{"formula": "Li3PSSe3", "sg": "Cm, no. 8", "xc": "DFT (r2SCAN)", "volume [Å³ per atom]": 22.1}